the initially clean, siloxane-terminated α-quartz SiO₂(0001) surface after adsorption of 3.5 HBr molecules per nm² (1.44 nm² cell) was studied in r2SCAN+rVV10 (remark: a rebuilt layer, which a real surface needn't reach; from a provisional projection), where its back-bond strength as mean ICOHP before modification, Si–O bonds that stay intact at surface Si bonding to 1 added Br equals -9.13 eV and its ⟨ICOHP⟩ of intact Si–O backbonds, after modification, surface Si with 1 added Br equals -8.86 eV.
amorphous InGaZnO₄ with OH (rearranged, 5.2 HF adsorbed per nm²) (1.16 nm² cell) was studied in r2SCAN+rVV10 (remark: a rebuilt layer, which a real surface needn't reach; from a provisional projection; one patch of a glass that a learned potential made), where its back-bond strength as mean ICOHP before modification, Ga–O bonds that stay intact at surface Ga bonding to 1 added F equals -6.33 eV and its ⟨ICOHP⟩ of intact Ga–O backbonds, after modification, surface Ga with 1 added F equals -5.97 eV.
restructured clean m-HfO₂(001) after adsorption of 11.4 HF molecules per nm² (1.05 nm² cell) was studied in r2SCAN+rVV10 (remark: a rebuilt layer, which a real surface needn't reach; from a provisional projection), where its back-bond strength as mean ICOHP before modification, Hf–O bonds that stay intact at surface Hf bonding to 2 added F equals -4.99 eV and its ⟨ICOHP⟩ of intact Hf–O backbonds, after modification, surface Hf with 2 added F equals -4.07 eV.
Within r2SCAN+rVV10, a rearranged form of amorphous Al2O3 with OH, after replacing 3.6 OH per nm² by Br (1.11 nm² cell) (remark: a rebuilt layer, which a real surface needn't reach; from a provisional projection; one patch of a glass that a learned potential made) is found to have a back-bond strength as mean ICOHP before modification, Al–O bonds that stay intact at surface Al bonding to 1 added Br of -5.59 eV and a ⟨ICOHP⟩ of intact Al–O backbonds, after modification, surface Al with 1 added Br of -5.03 eV.